C₈H₁₄N₄OS (space group P-1, No. 2) was studied in r²SCAN+rVV10, where its elastic constant (C45) equals -0.1 GPa, its elastic constant (C46) equals 0.1 GPa and its elastic constant (C56) equals 2.4 GPa.